Simulation summary

DFT-PBEsol gives a (110)-oriented surface of rocksalt nickel oxide (8.7 Å film) (remark: not the ground state) a mean nearest-neighbor separation of 1.994 Å, a z_max − z_min of the slab's atomic positions of 7.137 Å and a shortest interatomic distance of 1.906 Å.
PBEsol+D3(BJ) gives a 2D form of rhombohedral bismuth selenide (2 layers) an E_vac − E_CBM of 5.15 eV.
PBE+D3(BJ) gives TiSnSe4 (space group P2/m, No. 10) a density of states within about 0.2 eV of the Fermi energy of 0.293 states/eV per atom.
DFT-PBE predicts that the neutral Vac_{C} defect in zincblende tantalum carbide (32-atom cell) has a mean outward displacement of first-shell atoms from the defect site of -0.081 Å and a maximum host-atom displacement of 0.081 Å.